First-principles data

rev-vdW-DF2 predicts that Co(tmeda)Cl2 adsorbed on Co/Si-terminated CoSi(100) (tmeda: tetramethylethylenediamine) has a shortest Co-Si distance (adsorbate Co, surface Si) of 2.19 Å, a shortest bond between an Co atom of the adsorbate and an Co atom of the surface of 2.59 Å, a shortest N-Co distance (adsorbate N, surface Co) of 2.21 Å, a shortest Cl-Co distance (adsorbate Cl, surface Co) of 2.23 Å, a length of the longest C-N bond within the adsorbed species of 1.49 Å and a C–C bond length in the adsorbate of 1.52 Å. rev-vdW-DF2 predicts that atomic Co adsorbed on Si-terminated CoSi2(111) precovered with 2.7 Co per nm² (surface cell area 1.12 nm²) has a shortest Co-Si distance (adsorbate Co, surface Si) of 2.21 Å and a shortest bond between an Co atom of the adsorbate and an Co atom of the surface of 2.53 Å.